According to DFT (r2SCAN), Ru2HfAl in P4/mmm has a ⟨q_Bader⟩(Ru) of -1.70 e, a ⟨q_Bader⟩(Hf) of 1.59 e and a ⟨q_Bader⟩(Al) of 1.80 e. At the DFT (r2SCAN) level, Mg2NiRhSb2 in Ibam shows a ⟨q_Bader⟩(Mg) of 1.59 e, a ⟨q_Bader⟩(Ni) of -0.50 e, a ⟨q_Bader⟩(Rh) of -1.10 e and a ⟨q_Bader⟩(Sb) of -0.79 e. At the DFT (r2SCAN) level, Sc₃CoGa₅ in Amm2 shows a ⟨q_Bader⟩(Sc) of 1.48 e, a ⟨q_Bader⟩(Co) of -0.59 e and a ⟨q_Bader⟩(Ga) of -0.77 e. According to DFT (r2SCAN), HfZrIr₂ in Cmcm has a ⟨q_Bader⟩(Hf) of 1.80 e, a ⟨q_Bader⟩(Zr) of 1.77 e and a ⟨q_Bader⟩(Ir) of -1.78 e. At the DFT (r2SCAN) level, TaNb₆W in P4/mmm shows a ⟨q_Bader⟩(Ta) of -0.24 e, a ⟨q_Bader⟩(Nb) of 0.21 e and a ⟨q_Bader⟩(W) of -1.03 e. At the r2SCAN+U level, rhombohedral BiFeO₃ in R3c shows a ⟨q_Bader⟩(Bi) of 1.95 e, a ⟨q_Bader⟩(Fe) of 1.89 e and a ⟨q_Bader⟩(O) of -1.28 e. According to r2SCAN+U, La₄Ni₃O₁₀ in I4/mmm has a ⟨q_Bader⟩(La) of 2.14 e, a ⟨q_Bader⟩(Ni) of 1.41 e and a ⟨q_Bader⟩(O) of -1.28 e. At the DFT (r2SCAN) level, ScPdAs in P2₁/m shows a ⟨q_Bader⟩(Sc) of 1.62 e, a ⟨q_Bader⟩(Pd) of -0.55 e and a ⟨q_Bader⟩(As) of -1.06 e. According to r2SCAN+rVV10, HgSb₂ in I4₁/amd has a ⟨q_Bader⟩(Hg) of -0.11 e and a ⟨q_Bader⟩(Sb) of 0.05 e. At the DFT (r2SCAN) level, RhPt₂Zn in Cmmm shows a ⟨q_Bader⟩(Rh) of 0.09 e, a ⟨q_Bader⟩(Pt) of -0.40 e and a ⟨q_Bader⟩(Zn) of 0.71 e. According to DFT (r2SCAN), CaPd2Al9 in I41/amd has a ⟨q_Bader⟩(Ca) of 1.37 e, a ⟨q_Bader⟩(Pd) of -3.10 e and a ⟨q_Bader⟩(Al) of 0.54 e. According to DFT (r2SCAN), CaRh₆Se₈ in R3̄ has a ⟨q_Bader⟩(Ca) of 1.50 e, a ⟨q_Bader⟩(Rh) of 0.23 e and a ⟨q_Bader⟩(Se) of -0.36 e.